Calculated properties

crystal & symmetry & case & theory & remark & magnetic moment [μB/atom] & observed \\
\hline
HfMoSn2Se8 & C2/m & - & r2SCAN+rVV10 & - & 0.16 & - \\
Hf2CrPt & P4/mmm & - & HSE & - & 0.26 & - \\
Ni3Co5 & I-4m2 & - & HSEsol & - & 1.42 & - \\
Cr2Cu2Pb2TeS5 & Pm & - & DFT-LDA & - & 0.50 & - \\
NiPt2Fe & P4/mmm & (001) plane strained biaxially by +1.5%, remaining dimensions unchanged & WC & - & 1.21 & - \\
MnIrO4 & P2/m & +2% biaxial strain in the (100) plane, other dimensions held & mBEEF & doubtful & 0.34 & - \\
FeKF6 & R-3 & lattice parameters set to KOsF6 values & r2SCAN+SOC & - & 0.37 & - \\
Tl2MnSiSe4 & I-42m & - & MS-B86bl & - & 0.00 & - \\
VClBr3 & Pmn2_1 & under 1.5 GPa & DFT-LDA & - & 0.20 & - \\
Cu4Co3Fe3 & P3m1 & - & GGA-PBEsol & - & 1.13 & - \\
Ni2Np & R-3m & - & DFT-LDA & - & 0.00 & Ni2Np (Laves phase, Fd-3m): saturation moment per atom = 0.367 μB (polycrystal, 5 K, extrapolated to saturation) \\
MnCu2Ba2O2Se2 & I4/mmm & - & HSE & - & 0.55 & - \\